First-principles data

formula, theory, remark, "ΔE_seg (reference: most stable solute site in bulk Cu, negative = segregation favored) [eV]"
Al diffusion along the Σ17 (410)[001] symmetric tilt grain boundary in fcc Cu, DFT-PBEsol, the same calculation in r2SCAN missed its lab check, -0.23